Calculated properties

Task: estimate the LAK with a full core hole on r2SCAN geometries result for an O atom (neighbours Zn at 1.91 Å (which has 4 O), Zn at 2.04 Å (4 O), In at 2.18 Å (6 O), In at 2.25 Å (5 O)) in low-density amorphous InGaZnO4 (5.53 g/cm³) (quenched structure 1, no defects, broadening of 1 eV, energy axis shifted so the ZnO peak matches experiment) (remark: such values missed their lab check; a learned potential made the glass).
Answer: O K-edge onset energy (σ = 0.25 Mb) 531.71 eV, center of mass of the O K-edge XAS spectrum between 528 and 548 eV 538.39 eV, O K-edge XANES peak energy (peak 1 of 6) 533.3 eV, energy position of oxygen K-edge XANES peak 2 of 6 535.5 eV, energy of the 3rd of 6 peaks in the O K-edge XAS spectrum 537.7 eV and photon energy of the 4th of 6 absorption maxima at the oxygen K edge 539.7 eV